Q: What does PBEsol ΔSCF on HSE06 geometries give for a Si atom (bonded to 1 O at 1.66 Å, 1 N at 1.73 Å and 2 Si at 2.33 to 2.37 Å; bonded to the added N; 0.6 Å into the Si from the interface) at a Si dangling bond (backed by two Si and one O) with added NH2 (charge 0; 0.4 Å into the amorphous HfO2 from the interface) in a stack of HfO2 on Si(001) (remark: atoms' shifts narrowly missed their lab check; one small model of the interface; the frozen core made Si's shifts 12% too large in test molecules)?
A: The core-level Si 2p binding-energy shift (relative to the same atom without the defect) is 0.21 eV, the initial-state part of the Si 2p shift (relative to the same atom without the defect) is 0.13 eV and the final-state (screening) part of the Si 2p shift (relative to the same atom without the defect) is 0.08 eV.

Task: estimate the transition-state theory on PBEsol with r2SCAN+rVV10's prefactor result for a single Bi adatom at a B step (with a triangular microfacet) of Au(111) (remark: the same calculation in r2SCAN+rVV10 missed its lab check on barriers; only a scale, as the barrier is under 3 kT).
Answer: rate per path of hopping on the terrace (250 °C) 1.5e+11 s⁻¹ and rate per path of hopping on the terrace (400 °C) 2.5e+11 s⁻¹

Q: What does PBEsol (partly with r2SCAN force constants) + T-matrix and Boltzmann transport give for Se-site F in ZnSe (charge +1, F relaxed off the site, no free-carrier scattering, 1e20 defects/cm³) (remark: the same calculation in r2SCAN missed its lab check on dopants that give free carriers; rough, as a distortion around the defect is nearly unstable)?
A: The mean phonon-defect scattering rate from the mass change alone (0.5 THz) is 0.016 ns⁻¹, the mean phonon-defect scattering rate from the mass change alone (1 THz) is 0.28 ns⁻¹, the mean phonon-defect scattering rate from the mass change alone (1.5 THz) is 1.9 ns⁻¹, the mean phonon-defect scattering rate from the mass change alone (2 THz) is 9.6 ns⁻¹ and the mean phonon-defect scattering rate from the mass change alone (3 THz) is 21 ns⁻¹.

Task: estimate the hybrid DFT (HSE06) result for Si on Hf's site next to Si on Hf's site in HfZrO4 (space group Pc) (polar orthorhombic phase, Hf and Zr in alternate (001) planes, charge +1, spin 1/2, about C1 symmetry, nucleus: Si with 4 O at 1.64 to 1.67 Å, part of the defect, 2.88 Å from the atom with the most spin) (remark: a lower, rearranged state exists).
Answer: net spin on the atom (in its Voronoi cell) -0.003 electrons, net p spin on the atom (in its PAW sphere) -0.001 electrons and net d spin on the atom (in its PAW sphere) -0.001 electrons

Task: estimate the HSE06-D3(BJ) on r2SCAN+rVV10 geometries result for a bilayer of WSiGeN4 (N-Si-N-W-N-Ge-N from the bottom) on WSiGeN4 (N-Ge-N-W-N-Si-N from the bottom) midway between AbBcBbA BaAcAaB and AbBcBbA CbBaBbC stacking (sites lettered from the bottom, anions in capitals) (remark: not checked against measurements; sensitive to the layer spacing, which this method didn't relax).
Answer: energy relative to AbBcBbA BaAcAaB stacking 62.94 meV per unit cell

Task: estimate the PBEsol on HSE06 geometries result for Hf-site Ti complexed with Hf-site Y in HfO$_{2}$ (space group Pca2$_{1}$) (charge 0, spin 1/2, about C1 symmetry, nucleus: Hf with 7 O at 2.04 to 2.22 Å, 3.19 Å from the atom with the most spin) (remark: hardly checked against measurements for such a metal; a lower, rearranged state exists; the electron may be partly the host's own; the isotropic part lacks core polarization).
Answer: isotropic ¹⁷⁷Hf hyperfine coupling a -4.81 MHz and axial ¹⁷⁷Hf hyperfine coupling b (A∥ = a + 2b) -0.17 MHz

Task: estimate the PBEsol ΔSCF on r2SCAN+rVV10 geometries result for an F atom (bonded to C; one of 2 alike) of intact adsorbed hexafluorobutadiene on hydroxylated m-ZrO$_{2}$($\bar{1}$11) slab with 4.5 bridge-bonded OH per nm² of surface (coverage 0.75 per nm²) (remark: its lab check passed, but had no case like this).
Answer: core-level F 1s binding energy (from the vacuum level of the adsorbate-free surface, calibrated to one measured line) 693.03 eV

Q: What does PBEsol ΔSCF on HSE06 geometries give for a Ga atom (bonded to 4 O at 1.81 to 1.89 Å; 2.2 Å from the defect's centre; 4.4 Å into the amorphous InGaZnO4 from the interface) at a Ga vacancy with added 2 H (charge -1; 2.4 Å into the amorphous InGaZnO4 from the interface) in a stack of amorphous SiO2 on amorphous InGaZnO4 (remark: atoms' shifts narrowly missed their lab check; one small model of the interface; includes a wider rearrangement of the stack; atoms move off their sites)?
A: The core-level Ga 2p binding-energy shift (relative to the mean line inside the amorphous InGaZnO4 without the defect) is 0.02 eV, the initial-state part of the Ga 2p shift (relative to the mean line inside the amorphous InGaZnO4 without the defect) is -0.07 eV and the final-state (screening) part of the Ga 2p shift (relative to the mean line inside the amorphous InGaZnO4 without the defect) is 0.09 eV.

Q: What does harmonic transition-state theory on rev-vdW-DF2 give for the reaction Ni(CH2CHCH2)2* → Ni(CH2CHCH2)(CH2CHCH)* + H* on Ni-terminated δ-Ni2Si(100) (axes b < a < c) precovered with 7.6 H per nm² (1.05 nm² cell) (remark: this method missed its lab check on clean surfaces' barriers; the layer rearranges into a higher form than its reference, and a lower one may exist; may be too fast, as any rise to the separated fragments isn't counted)?
A: The log10 of the forward rate constant in s⁻¹ (200 °C) is 4.7, the log10 of the forward rate constant in s⁻¹ (300 °C) is 6.1, the log10 of the forward rate constant in s⁻¹ (400 °C) is 7.0 and the log10 of the reaction probability per collision from the gas (300 °C, if the layer doesn't block it) is 0.0.

Q: What does ωB97M-V/SMD//B3LYP-D4 give for Si-Si scission by HF(aq) (Si model cluster: Si(SiH$_{3}$)(OH)$_{2}$-SiH$_{3}$) (6 further explicit waters, etchant at 1 mol/L, associative path) (remark: this method missed its lab check)?
A: The Gibbs energy of the reactant complex relative to the separated reactants (25 °C) is 16.0 kJ/mol, the Gibbs energy of the first transition state relative to the separated reactants (Si-F forms, 25 °C) is 53.2 kJ/mol, the Gibbs energy of the first intermediate relative to the separated reactants (adduct, 25 °C) is 41.3 kJ/mol, the Gibbs energy of the second intermediate relative to the separated reactants (with the bond broken and a new group on the center, 25 °C) is 46.5 kJ/mol and the Gibbs energy of the product complex relative to the separated reactants (25 °C) is -114.4 kJ/mol.

Q: What does r2SCAN-D4/SMD//B3LYP-D4 give for the rupture of the Si–N linkage of Si(OH)$_{3}$–NHSiH$_{3}$ (a molecular model of silicon nitride) on reaction with the F⁻ ion in water (4 further explicit waters, etchant at 1 mol/L, an alternative to the lowest path found, associative path) (remark: this method missed its lab check; ωB97M-V's Si-N barriers are far below those from measured etch rates)?
A: The Gibbs energy barrier at 25 °C (largest rise from the reactants or any minimum reached first) is 47.8 kJ/mol.

Q: What does LAK on r2SCAN geometries give for an O atom (bonded to 1 Ga and 2 Zn; 2.97 Å from the defect) at interstitial H (charge -1; as a hydroxyl; nearest metals Ga at 2.4 Å, Zn at 2.4 Å, Zn at 2.5 Å, Zn at 2.6 Å and Zn at 2.7 Å) in gallium zinc oxide (amorphous, 1 Ga per 2 Zn) (remark: such values missed their lab check; a learned potential made the glass; metals trap two of the electrons, and in HSE06 such forms are almost never as stable as charge +1)?
A: The quadrupole coupling C_Q of ¹⁷O is 2.49 MHz.

Q: What does binary-encounter-Bethe (BEB) theory on Hartree-Fock orbitals with an ωB97M-V threshold give for gaseous CrO2(OH) (name: hydroxodioxochromium) (remark: not checked against measurements; its ionization threshold is unsure)?
A: The total electron-impact ionization cross section at 15 eV is 0.248 Å².

Q: What does BEEF-vdW on rev-vdW-DF2 geometries give for an ordered monolayer of the phosphonic acid C7H9O3P (R-PO(OH)2 → RPO3H* + ½ H2, R = benzyl) on bare W(110) (4.72 molecules per nm², 2 per cell) (remark: this kind of calculation missed its lab check; such changes were mostly too negative)?
A: The change in work function on coating is -2.51 eV.

Task: estimate the HSE06 on r2SCAN geometries result for an O atom (of a hydroxyl; neighbours In at 2.30 Å (which has 6 O), In at 2.31 Å (6 O); H at 0.975 Å; 0.98 Å from the defect) at interstitial H (charge -1; as a hydroxyl; nearest metals In at 2.7 Å, In at 2.8 Å, Zn at 2.9 Å, In at 3.2 Å and In at 3.3 Å) in non-crystalline In–Ga–Zn oxide with [In]:[Ga]:[Zn] = 10:1:1 (remark: such values missed their lab check; a learned potential made the glass; it may ionize in a larger cell; metals trap two of the electrons, and in HSE06 such forms are almost never as stable as charge +1; the sign means little, as η is near 1).
Answer: quadrupole coupling C_Q of ¹⁷O -6.37 MHz and field-gradient asymmetry η 0.99

Q: What does PBEsol ΔSCF on HSE06 geometries give for a Si atom (bonded to 4 O at 1.59 to 1.63 Å; bonded to the added O; 4.3 Å into the amorphous SiO2 from the interface) at a Si dangling bond (backed by three O) with added OH (charge 0; 4.5 Å into the amorphous SiO2 from the interface) in a stack of SiO2 on Si0.75Ge0.25(110) strained to Si (remark: atoms' shifts narrowly missed their lab check; one small model of the interface; the frozen core made Si's shifts 12% too large in test molecules)?
A: The core-level Si 2p binding-energy shift (relative to the same atom without the defect) is 0.22 eV, the initial-state part of the Si 2p shift (relative to the same atom without the defect) is 0.13 eV and the final-state (screening) part of the Si 2p shift (relative to the same atom without the defect) is 0.09 eV.

Q: What does r2SCAN+rVV10 give for the band of the antisymmetric deformation of CH3 bonded to N (12 modes per cell) at the reacting site after the step O-SiMe3* + Sn(NMe2)4 → O-Sn(NMe2)3* + SiMe3(NMe2) (earlier: SiMe3(NMe2) binds at O-H and loses NMe2 as HNMe2) on hydroxylated (101) face of α-cristobalite SiO$_{2}$ with 4.9 OH nm⁻² present as single silanols (1.6 nm² cell) (remark: not checked against measurements; the product may have lower forms)?
A: The infrared intensity (per cell, field normal to the surface) is 29 km/mol.

Q: What does rev-vdW-DF2//r2SCAN+rVV10 give for the reaction Hf-N-H* + Si2Cl6 → Hf-N-Si(SiCl3)Cl2* + HCl (next cycle's ligand exchange; following N-H* + HfCl4 → N-HfCl3* + HCl and then N-HfCl3* + NH3 → N-HfCl2(NH2)* + HCl and then N-HfCl2(NH2)* + NH3 → N-HfCl(NH2)2* + HCl and then N-HfCl(NH2)2* + NH3 → N-Hf(NH2)3* + HCl; the grafted Hf is bonded to one N and two NH2 of the surface; SiCl3 = trichlorosilyl) on β-Si3N4(0001) with 6.0 NH2 and 6.0 NH per nm² (1.50 nm² cell) (remark: r2SCAN+rVV10 missed its lab check on barriers; a higher saddle may lie on the way; a lower path may exist; the path ends above the lowest product, and the step's own rise may be far lower)?
A: The overall barrier (largest rise from any state to a later one, desorption included) is 1.08 eV.

Q: What does RPBE give for ruthenium at the coincidence-lattice interface between the (111) face of Cu and the (110) face of W (one solute atom per 1.11 nm², matched at 10:8 surface cells, rotated by 5.3°, W strained by -0.3% and -2.3%) (remark: the same calculation in r2SCAN missed its lab check; an idealized interface, with no sites tried inside the W; the conductor would break within itself first)?
A: The Rice-Wang change in the work of separation per solute atom (negative if embrittling) (solute on the Cu fracture surface) is 1.13 eV.

Q: What does r2SCAN on r2SCAN+rVV10 geometries give for one Cl2 molecule in a-TiSi$_{2}$O$_{6}$ (at one cell's bottleneck, in a ring of 7 Si and 7 O atoms, centred 1.69 Å from the nearest atom of the undisturbed glass, closest contact Cl to O 2.75 Å) (remark: not checked against measurements; a learned potential made the glass; for the intact gas, which may also react with the glass)?
A: The barrier to permeation (highest point of the easiest path through the glass, relative to the free gas) is 2.13 eV and the barrier to diffusion (highest point of the easiest path through the glass, relative to the lowest site) is 2.42 eV.

Q: What does rev-vdW-DF2 give for a 3-layer stack of α-In2Se3-type In2S3 (fourfold side down) in AbBcA BaAcB AbBcA stacking (sites lettered from the bottom, anions in capitals) (remark: not checked against measurements; rough, as the gap is nearly or fully closed)?
A: The electrostatic potential step (vacuum above minus below) is -2779.1 mV and the out-of-plane 2D polarization (positive upward) is -24.607 pC/m.

Task: estimate the rev-vdW-DF2 result for solid In2(C7H16NO)2(tBu)4 (C7H16NO has SMILES CC(C)(C)NCCC[O-]) (molecular crystal, space group C2/c, 4 formula units per primitive cell, hypothetical packing copied from the Ga analogue, an ordered model of a disordered crystal).
Answer: mean In-O bond length 2.193 Å, mean In-C bond length 2.223 Å, shortest intermolecular H-H contact 2.22 Å, shortest intermolecular C-H contact 2.82 Å and shortest intermolecular C-C contact 3.62 Å

Q: What does DFT (r2SCAN) give for B on Si's site next to Si on Hf's site in HfSiO4 (space group I41/amd) (in its lowest form at each charge) (remark: the supercell may bias an open shell's anisotropy; not checked against measurements)?
A: The lowest principal value of the elastic dipole (positive if it expands the crystal) (charge -2, Fermi level at the valence band top) is -8.7 eV, the middle principal value of the elastic dipole (positive if it expands the crystal) (charge -2, Fermi level at the valence band top) is -3.0 eV and the highest principal value of the elastic dipole (positive if it expands the crystal) (charge -2, Fermi level at the valence band top) is -0.1 eV.

Q: What does r2SCAN on HSE06 geometries give for Mg-site Ni in MgO (charge 0, spin 1, about Oh symmetry, nucleus: Ni with 6 O at 2.11 Å, part of the defect and with the most spin)?
A: The net spin on the atom (in its Voronoi cell) is 1.660 electrons.

Q: What does HSE06-D3(BJ)//r2SCAN+rVV10 with a ωB97M-V cluster correction give for the etch step (*Ge)GeF3 + HCl(g) → *GeH + GeClF3(g) (HCl breaking the last Ge-Ge back bond; once the site has reacted with 2 F2) on Ge(100)-2×1 with the dangling bond of every dimer atom saturated by one F (1.28 nm² cell) (remark: r2SCAN+rVV10 missed its lab check on barriers; other bonds change too)?
A: The activation barrier (from the adsorbed state) is 1.94 eV and the transition-state energy (relative to the separated reactants) is 1.61 eV.

Task: estimate the DFT-PBEsol result for Pd on a Cu site at the Σ5 (310)[001] symmetric tilt grain boundary of θ-phase CuAl$_{2}$ (one solute atom per 0.91 nm²) (remark: not checked against measurements).
Answer: Rice-Wang change in the work of separation per solute atom (negative if embrittling) (solute at its most stable site on either fracture surface) 0.11 eV

Q: What does DFT (r2SCAN) give for S interstitial migration in IrO$_{2}$ (space group P4$_{2}$/mnm) (at rest S takes a site of O and pushes that atom out) (remark: not checked against measurements)?
A: The migration barrier for diffusion in three dimensions (without zero-point energy) is 2.21 eV and the migration barrier for diffusion in three dimensions (with zero-point energy) is 2.20 eV.

Task: estimate the HSE06 on r2SCAN geometries result for an O atom (bonded to 1 In, 1 Ga and 1 Zn; 2.90 Å from the defect) at interstitial H (charge +1; as a hydroxyl; nearest metals Zn at 2.3 Å, Zn at 2.4 Å, Zn at 2.5 Å, Ga at 2.6 Å and In at 2.9 Å) in InGaZnO$_{4}$ quenched into the amorphous state at 3 K ps⁻¹ (remark: such values missed their lab check; a learned potential made the glass; includes a lasting rearrangement of the glass).
Answer: quadrupole coupling C_Q of ¹⁷O 5.17 MHz

Q: What does harmonic transition-state theory on RPBE//rev-vdW-DF2 give for the reaction Mo(CH2CHCH2)Cp(CO)2* → Mo(cyclo[CCHCHCHCH])(CH2CHCH2)(CO)2* + H* on Mo(321) precovered with 1.8 CH2CHCH2 per nm² (1.67 nm² cell) (remark: the layer rearranges into a higher form than its reference, and a lower one may exist; an adsorbate's ring lies on the surface, and has nearly left its metal; the search may have missed a lower arrangement of the layer; may be too fast, as any rise to the separated fragments isn't counted)?
A: The log10 of the forward rate constant in s⁻¹ (200 °C) is 3.7, the log10 of the forward rate constant in s⁻¹ (300 °C) is 5.3 and the log10 of the forward rate constant in s⁻¹ (400 °C) is 6.5.

Task: estimate the HSE06-D3(BJ)//r2SCAN+rVV10 result for the reaction Cl* + H* → HCl(g) (recombinative desorption) at the two atoms of one dimer (Si-Cl and Si-H) on 2×1-reconstructed Ge(001) with a single atomic layer of Si at the surface, otherwise H-saturated (2.56 nm² cell) (remark: not checked against measurements).
Answer: reaction energy (to the separated products) 2.95 eV

Q: What does PBEsol on HSE06 geometries give for Si-site Ti complexed with a native C interstitial in 4H-SiC (4H polytype, charge +1, spin 1/2, on the quasi-cubic site of Si, about Cs symmetry, nucleus: Ti with 6 C at 1.98 to 2.59 Å, part of the defect, 2.31 Å from the atom with the most spin) (remark: transition-metal guests' couplings missed their lab check; this charge is never the stable one; much of the isotropic part may be the PAW potential's error; the orbital term is left out, and may be large)?
A: The isotropic ⁴⁷Ti hyperfine coupling a is 12.6 MHz.

Task: estimate the PBEsol on r2SCAN+rVV10 geometries result for the 8-formula-unit perovskite BaZrO$_{3}$ cell containing 2 Ta in place of Zr and 1 vacant Ba site (lowest arrangement found, stress-free, space group R-3m, pseudocubic axes a ≤ b ≤ c) (remark: this method missed its lab check).
Answer: optical permittivity along a 4.97, optical permittivity along b 4.97 and optical permittivity along c 4.97